First-principles data

r2SCAN+rVV10 run on tetragonal FePt(101) on a hexagonal BeO(0001)A substrate finished: shortest nearest-neighbor distance across the interface = 1.92 Å, interface dipole = -0.241 eV
r2SCAN+rVV10 with HSE06 band edges run on 1L-WSTe/1L-WSe₂ finished: conduction band offset ΔEc (positive if lower in the bottom layer) = 0.498 eV
r2SCAN+rVV10 run on hexagonal Ti₂AlN(0001) on a rhombohedral TlBiTe₂(0001) substrate finished: shortest nearest-neighbor distance across the interface = 2.71 Å, interface dipole = 1.17 eV
r2SCAN+rVV10 run on ZrSSe on HfNI finished: interface binding energy = 14.7 meV Å⁻², interlayer distance d = 3.60 Å, interface dipole = 0.140 eV